Calculated properties

compound & symmetry & functional & result \\
\hline
KAg$_2$HfCl$_8$ & P$\bar{1}$ & r²SCAN+rVV10 & V$_{zz}$ at the K nucleus -2.12 ×10²¹ V/m²; potassium electric field gradient (EFG) asymmetry parameter 0.54; unsigned quadrupole coupling constant (QCC) of K 3.10 MHz; highest nuclear quadrupole resonance frequency of potassium 1.62 MHz; V$_{zz}$ at the Ag nucleus -6.69 ×10²¹ V/m²; silver electric field gradient (EFG) asymmetry parameter 0.70 \\
Cu$_2$AgGa$_8$ & C2/m & DFT (r2SCAN) & V$_{zz}$ at the Cu nucleus 1.50 ×10²¹ V/m²; copper electric field gradient (EFG) asymmetry parameter 0.65; unsigned quadrupole coupling constant (QCC) of Cu 7.97 MHz; highest nuclear quadrupole resonance frequency of copper 4.25 MHz; V$_{zz}$ at the Ag nucleus -9.39 ×10²¹ V/m²; silver electric field gradient (EFG) asymmetry parameter 0.17 \\
K6H2I3Br & C2/m & r²SCAN+rVV10 & V$_{zz}$ at the H nucleus -0.017 ×10²¹ V/m²; hydrogen electric field gradient (EFG) asymmetry parameter 0.41; unsigned quadrupole coupling constant (QCC) of H 0.0012 MHz; highest nuclear quadrupole resonance frequency of hydrogen 0.001 MHz; V$_{zz}$ at the Br nucleus -4.30 ×10²¹ V/m²; bromine electric field gradient (EFG) asymmetry parameter 0.01 \\
Ce(BH$_4$)$_3$ & Fm$\bar{3}$c & DFT (r2SCAN) & V$_{zz}$ at the B nucleus -0.187 ×10²¹ V/m²; boron electric field gradient (EFG) asymmetry parameter 0.00; unsigned quadrupole coupling constant (QCC) of B 0.183 MHz; highest nuclear quadrupole resonance frequency of boron 0.092 MHz; V$_{zz}$ at the H nucleus 1.74 ×10²¹ V/m²; hydrogen electric field gradient (EFG) asymmetry parameter 0.17 \\
Y$_2$ScZrAs$_4$ & P2/m & DFT (r2SCAN) & V$_{zz}$ at the Sc nucleus 0.38 ×10²¹ V/m²; scandium electric field gradient (EFG) asymmetry parameter 0.79; unsigned quadrupole coupling constant (QCC) of Sc 2.02 MHz; highest nuclear quadrupole resonance frequency of scandium 0.403 MHz; V$_{zz}$ at the Zr nucleus 1.07 ×10²¹ V/m²; zirconium electric field gradient (EFG) asymmetry parameter 0.33 \\
TiPdGe & Pnma & DFT (r2SCAN) & V$_{zz}$ at the Ti nucleus -1.20 ×10²¹ V/m²; titanium electric field gradient (EFG) asymmetry parameter 0.13; unsigned quadrupole coupling constant (QCC) of Ti 7.19 MHz; highest nuclear quadrupole resonance frequency of titanium 1.54 MHz; V$_{zz}$ at the Pd nucleus 0.41 ×10²¹ V/m²; palladium electric field gradient (EFG) asymmetry parameter 0.36 \\
BaAlSn$_3$ & I4mm & DFT (r2SCAN) & V$_{zz}$ at the Ba nucleus -3.56 ×10²¹ V/m²; barium electric field gradient (EFG) asymmetry parameter 0.00; unsigned quadrupole coupling constant (QCC) of Ba 20.3 MHz; highest nuclear quadrupole resonance frequency of barium 10.2 MHz; V$_{zz}$ at the Al nucleus -0.42 ×10²¹ V/m²; aluminum electric field gradient (EFG) asymmetry parameter 0.00 \\
FeNi14Zn & Amm2 & DFT (r2SCAN) & V$_{zz}$ at the Fe nucleus 1.75 ×10²¹ V/m²; iron electric field gradient (EFG) asymmetry parameter 0.42; V$_{zz}$ at the Zn nucleus 0.41 ×10²¹ V/m²; zinc electric field gradient (EFG) asymmetry parameter 0.25; unsigned quadrupole coupling constant (QCC) of Zn 1.22 MHz; highest nuclear quadrupole resonance frequency of zinc 0.362 MHz \\
Cs4P2Se6·4H2O & Pnnm & DFT (r2SCAN) & V$_{zz}$ at the P nucleus 0.47 ×10²¹ V/m²; phosphorus electric field gradient (EFG) asymmetry parameter 0.23; V$_{zz}$ at the O nucleus -13.8 ×10²¹ V/m²; oxygen electric field gradient (EFG) asymmetry parameter 0.85; unsigned quadrupole coupling constant (QCC) of O 8.52 MHz; highest nuclear quadrupole resonance frequency of oxygen 2.31 MHz \\
NiPtCl6 & P-31c & r²SCAN+U+rVV10 & V$_{zz}$ at the Ni nucleus 0.49 ×10²¹ V/m²; nickel electric field gradient (EFG) asymmetry parameter 0.00; unsigned quadrupole coupling constant (QCC) of Ni 1.93 MHz; highest nuclear quadrupole resonance frequency of nickel 0.967 MHz; V$_{zz}$ at the Cl nucleus 24.5 ×10²¹ V/m²; chlorine electric field gradient (EFG) asymmetry parameter 0.61 \\
Na$_2$CePa$_2$Se$_6$ & C2/m & r²SCAN+rVV10 & V$_{zz}$ at the Na nucleus 0.11 ×10²¹ V/m²; sodium electric field gradient (EFG) asymmetry parameter 0.89; unsigned quadrupole coupling constant (QCC) of Na 0.284 MHz; highest nuclear quadrupole resonance frequency of sodium 0.160 MHz \\
ScMg$_3$Ag$_2$ & Pmc2$_1$ & DFT (r2SCAN) & V$_{zz}$ at the Sc nucleus -1.95 ×10²¹ V/m²; scandium electric field gradient (EFG) asymmetry parameter 0.79; unsigned quadrupole coupling constant (QCC) of Sc 10.4 MHz; highest nuclear quadrupole resonance frequency of scandium 2.07 MHz \\
Sr3CaHf4O12 & Pm & DFT (r2SCAN) & V$_{zz}$ at the Ca nucleus -2.69 ×10²¹ V/m²; calcium electric field gradient (EFG) asymmetry parameter 0.02; unsigned quadrupole coupling constant (QCC) of Ca 2.65 MHz; highest nuclear quadrupole resonance frequency of calcium 0.568 MHz \\
Ca$_2$Rh$_5$Ga$_2$Sb & P4/mbm & DFT (r2SCAN) & V$_{zz}$ at the Ca nucleus -2.23 ×10²¹ V/m²; calcium electric field gradient (EFG) asymmetry parameter 0.28; unsigned quadrupole coupling constant (QCC) of Ca 2.20 MHz; highest nuclear quadrupole resonance frequency of calcium 0.468 MHz; V$_{zz}$ at the Ga nucleus -4.34 ×10²¹ V/m²; gallium electric field gradient (EFG) asymmetry parameter 0.15 \\
Y$_3$CrB$_7$ & Cmcm & DFT (r2SCAN) & V$_{zz}$ at the Cr nucleus 1.62 ×10²¹ V/m²; chromium electric field gradient (EFG) asymmetry parameter 0.26; unsigned quadrupole coupling constant (QCC) of Cr 5.89 MHz; highest nuclear quadrupole resonance frequency of chromium 2.98 MHz \\
PtTlH4 & C2/c & DFT (r2SCAN) & V$_{zz}$ at the Tl nucleus -11.9 ×10²¹ V/m²; thallium electric field gradient (EFG) asymmetry parameter 0.75 \\